## sapphire (Al2O3), (Ge_Al–O_i) defect complex, charge 0, spin 1/2, about C1 symmetry, nucleus: Al with 7 O at 1.87 to 2.12 Å, 2.01 Å from the atom with the most spin
r2SCAN on HSE06 geometries results
remark: this charge is never the stable one
²⁷Al nuclear quadrupole coupling constant (NQCC): -2.17 MHz
atomic spin population (Voronoi partitioning): -0.006 electrons

## zinc-blende ZnTe, (Al_Zn–V_Te) defect complex, charge +1, Cs symmetry, local vibrational mode: the highest of 4
RPBE at r2SCAN's lattice results
remark: the structure may be metastable in r2SCAN
harmonic vibrational frequency (64-site supercell, single k-point): 264 1/cm